{"compound": "NbTeI3", "space_group": "P2/c, #13", "system": "temperature: 300", "method": "r2SCAN+rVV10", "κ_L along c at room temperature (r2SCAN-BTE) [W m⁻¹ K⁻¹]": 1.22}
{"compound": "wurtzite AlN", "space_group": "P63mc", "system": "temperature: 300", "method": "r²SCAN", "κ_L along c at room temperature (r2SCAN-BTE) [W m⁻¹ K⁻¹]": 311.52, "experiment": "thermal conductivity 2.5 W/(cm K) (wurtzite, single crystal, 300 K)"}
{"compound": "2H-NbLiSe2", "system": "temperature: 300", "method": "r²SCAN", "κ_L along c at room temperature (r2SCAN-BTE) [W m⁻¹ K⁻¹]": 2.44}
{"compound": "Hf2CN4", "space_group": "P-3m1, #164", "system": "temperature: 300", "method": "r²SCAN", "κ_L along c at room temperature (r2SCAN-BTE) [W m⁻¹ K⁻¹]": 3.01}
{"compound": "CdTh2P2O2", "space_group": "P-4m2, #115", "system": "temperature: 300", "method": "r²SCAN", "κ_L along c at room temperature (r2SCAN-BTE) [W m⁻¹ K⁻¹]": 4.12}
{"compound": "Al2ZnSiN4", "space_group": "I-4, #82", "system": "temperature: 300, grain: 20", "method": "r²SCAN", "κ_L along c at room temperature (r2SCAN-BTE) [W m⁻¹ K⁻¹]": 72.85}
{"compound": "ZrHfS6", "space_group": "Pm, #6", "system": "temperature: 300", "method": "r2SCAN+rVV10", "κ_L along c at room temperature (r2SCAN-BTE) [W m⁻¹ K⁻¹]": 1.59}
{"compound": "Ta7LaO19", "space_group": "P1, #1", "system": "temperature: 300", "method": "r²SCAN", "κ_L along c at room temperature (r2SCAN-BTE) [W m⁻¹ K⁻¹]": 2.44}
{"compound": "ZnSb2", "space_group": "P41212", "system": "temperature: 300", "method": "r²SCAN", "κ_L along c at room temperature (r2SCAN-BTE) [W m⁻¹ K⁻¹]": 5.20}
{"compound": "WO3", "space_group": "P6, #168", "system": "temperature: 300", "method": "r²SCAN", "κ_L along c at room temperature (r2SCAN-BTE) [W m⁻¹ K⁻¹]": 7.44}